First-principles data

| Formula | System | Theory | Remark | Quadrupole coupling C_Q of ⁶⁷Zn [MHz] | Field-gradient asymmetry η |
|---|---|---|---|---|---|
| amorphous InGaZnO4 | Zn atom (bonded to 4 O; 3.74 Å from the defect) at an O vacancy holding one H (charge -1; as H on metal; the missing O was bonded to 1 Ga and 2 Zn; nearest metals Zn at 1.9 Å, Ga at 2.0 Å, Zn at 2.1 Å, Ga at 2.6 Å and Zn at 2.9 Å) | r²SCAN | such values missed their lab check; a learned potential made the glass; metals trap two of the electrons, and in HSE06 such forms are almost never as stable as charge +1; includes a lasting rearrangement of the glass | 23.0 | 0.48 |